{"compound": "Ti2MnCo6As6", "space_group": "R-3", "method": "SevenNet-l3i5 (machine-learned potential)", "polycrystalline transverse sound velocity [km/s]": 1.667, "Debye temperature (elastic) [K]": 230.8}